Simulation summary

silver tetracyanoborate (AgBC<sub>4</sub>N<sub>4</sub>) (P-43m), +0.75% strain applied along the [111] axis by PET-MAD-S 1.6+D3(BJ) (machine-learned potential) -> strain-induced change in total energy 0.014 meV atom⁻¹, uniaxial normal stress (compression negative) 0.100 GPa
Br2 F1 La1 (P6<sub>3</sub>/mmc), -1.5% strain applied along the [11-20] axis by rVV10 -> strain-induced change in total energy 1.352 meV atom⁻¹, uniaxial normal stress (compression negative) -1.075 GPa
SnSiGe2 (Pmm2), -0.8% uniaxial strain along [100] by GFN1-xTB (tight binding) -> strain-induced change in total energy 0.401 meV atom⁻¹, uniaxial normal stress (compression negative) -0.608 GPa
Cl1 N3 Pb1 (P2<sub>1</sub>/m), +2.4% strain applied along the [001] axis by r2SCAN -> strain-induced change in total energy 1.018 meV atom⁻¹, uniaxial normal stress (compression negative) 0.766 GPa
Cd1 O8 Sn3 Zn1 (Cm), +1.5% strain applied along the [010] axis by r2SCAN -> strain-induced change in total energy 2.159 meV atom⁻¹, uniaxial normal stress (compression negative) 3.529 GPa
Al6 As5 Sb1 (P3m1), (0001)-plane biaxial strain: +1.5% by PET-OMat-S+D3(BJ) (machine-learned potential) -> strain-induced change in total energy 4.775 meV atom⁻¹, mean in-plane normal stress in the tension-positive convention 2.121 GPa
Bi1 Ca1 (P6<sub>3</sub>/mmc), (0001)-plane biaxial strain: -0.8% by HSE06 (remark: doubtful) -> strain-induced change in total energy 1.297 meV atom⁻¹
MgCu2SiSe4 (Pmn21), +6.75% shear strain between [010] and [100] by optB88-vdW -> strain-induced change in total energy 6.202 meV atom⁻¹, tangential stress 1.287 GPa
Sr2PbO4-type cadmium stannate, under uniaxial strain of +2.25% in the [001] direction, other dimensions fixed by PET-MAD-S 1.6+D3(BJ) (machine-learned potential) -> strain-induced change in total energy 5.319 meV atom⁻¹, uniaxial normal stress (compression negative) 5.889 GPa
phosphonium bromide (PH<sub>4</sub>Br) (P4/nmm), [100]–[001] shear strain: +1.5% by r2SCAN+D3(BJ) -> strain-induced change in total energy 0.135 meV atom⁻¹, tangential stress 0.227 GPa
potassium lanthanum sulfide (KLaS<sub>2</sub>) (R-3m), +1.5% strain applied along the [1-100] axis by PET-OMat-S (machine-learned potential) -> strain-induced change in total energy 1.303 meV atom⁻¹, uniaxial normal stress (compression negative) 0.958 GPa
palladium (Pd) (Fm-3m), +2.4% strain applied along the [110] axis by GFN1-xTB (tight binding) -> strain-induced change in total energy -0.240 meV atom⁻¹, uniaxial normal stress (compression negative) 0.663 GPa